DFT results

- amorphous HfO$_2$ with 6.7×10¹⁴ OH/cm², reaction PhCOOH → C7H5O2* + H* (by O-H scission; PhCOOH = benzoic acid), surface cell area 1.19 nm²: ωB97M-V//r2SCAN+rVV10 (remark: not checked against measurements; one patch of a glass that a learned potential made; other bonds change too) reaction energy (from the separated reactants to the adsorbed products) -1.62 eV
- trisilylamine adsorbed on TiN(111), with a full layer of O in the places of the next N, and H on one O in three, intact molecule, surface coverage 1.08 nm^-2: vdW-DF2 (remark: not checked against measurements; an idealized termination) adsorption energy (negative if bound) -0.62 eV
- amorphous silicon oxycarbide with 9% C and no H (modelled as Si42C10O64), one Ar atom, at one cell's bottleneck, in a ring of 7 Si and 7 O atoms, centred 2.26 Å from the nearest atom of the undisturbed glass, closest contact Ar to O 2.60 Å: rev-vdW-DF2 on r2SCAN+rVV10 geometries (remark: not checked against measurements; the glass is a bond-switching model) barrier to permeation (highest point of the easiest path through the glass, relative to the free gas) 1.11 eV, barrier to diffusion (highest point of the easiest path through the glass, relative to the lowest site) 1.35 eV
- In-Zn-O in the amorphous phase (In:Zn at. ratio 5:1), In atom (bonded to 6 O; 3.80 Å from the defect) at an O vacancy (charge +2; the missing O was bonded to 1 In and 2 Zn; nearest metals In at 2.4 Å, Zn at 2.4 Å, Zn at 2.7 Å, In at 3.6 Å and In at 3.7 Å): LAK on r2SCAN geometries (remark: such values missed their lab check, which had only other elements; a learned potential made the glass) quadrupole coupling C_Q of ¹¹⁵In -303 MHz